Ga4In3As3Sb4 (R3m) was studied in MACE-MPA-0+D3(BJ) (machine-learned potential), where its shear modulus (Hill average) equals 21.96 GPa, its Young's modulus (Hill average) equals 57.82 GPa, its elastic constant C11 equals 87.81 GPa, its elastic constant C12 equals 36.21 GPa, its elastic constant C13 equals 31.14 GPa and its elastic constant C33 equals 99.94 GPa.